LiIn3As2S2 [No. 115]; r2SCAN; net magnetic moment μ 0.00 Bohr magnetons per atom
Tm3HfN4 [Cmmm]; r2SCAN (remark: 4f moments left out); net magnetic moment μ 0.00 Bohr magnetons per atom
layered alpha-lithium aluminate; r2SCAN; net magnetic moment μ 0.00 Bohr magnetons per atom
Ba2SiSe2S2 [No. 11]; r2SCAN; net magnetic moment μ 0.00 Bohr magnetons per atom